## C5H6N4O5 (P21/c)
r²SCAN+rVV10 results
shortest H–N distance: 1.04 Å
shortest C–H distance: 1.08 Å
shortest O–N distance: 1.22 Å
shortest C–N distance: 1.34 Å

## Cl6Ti2V (C2/m)
r²SCAN+U+rVV10 results
shortest V–Cl distance: 2.50 Å
shortest Ti–Cl distance: 2.55 Å

## BiCuNpO6 (Cc)
r²SCAN+U results
shortest Np–O distance: 1.91 Å
shortest Cu–O distance: 1.94 Å
shortest Bi–O distance: 2.26 Å

## CsZn2PuBr8 (R-3)
r²SCAN+U results
shortest Zn–Br distance: 2.32 Å
shortest Pu–Br distance: 2.90 Å
shortest Cs–Br distance: 3.97 Å

## KCu3F6 (P1)
r2SCAN results
shortest Cu–F distance: 1.90 Å
shortest K–F distance: 2.52 Å

## CoGe (cobalt monogermanide) (P63/mmc)
r2SCAN results
shortest Co–Ge distance: 2.38 Å

## H8KN4Yb (C2/c)
r2SCAN results
shortest N–H distance: 1.02 Å
shortest Yb–N distance: 2.31 Å
shortest K–N distance: 2.85 Å

## CsK2Cu2F7 (I4/mmm)
r²SCAN+U results
shortest Cu–F distance: 1.88 Å
shortest K–F distance: 2.61 Å
shortest Cs–F distance: 2.97 Å